Calculated properties

orthorhombic Sr2InMnO5 in Ima2, No. 46 by PBE+U => calculated band gap on the k-point mesh, which may exceed the true gap (0 if below 0.1 eV) 1.23 eV
orthorhombic LiBiCr2O6 in Cmm2, No. 35 by r2SCAN => calculated band gap on the k-point mesh, which may exceed the true gap (0 if below 0.1 eV) 0.00 eV
triclinic Ca3CoNb2O9 in P1, No. 1 by r2SCAN => calculated band gap on the k-point mesh, which may exceed the true gap (0 if below 0.1 eV) 1.29 eV
orthorhombic Na2CrSiO5 in Pmmn, No. 59 by r2SCAN => calculated band gap on the k-point mesh, which may exceed the true gap (0 if below 0.1 eV) 0.63 eV